Computed values

MoReS3Se (P3m1, #156), substitutional arsenic on the selenium site, 1 in 4 by PBE+D3(BJ) (remark: doubtful: the cells may differ in a second way, such as a distortion that only some of them made, so their differences needn't come from the stated change) -> density of states within about 0.4 eV of the Fermi energy 0.266 states/eV per atom
CSi9 (I-4m2), neutral C vacancy, 50-atom cell by PBE -> density of states within about 0.4 eV of the Fermi energy 0.143 states/eV per atom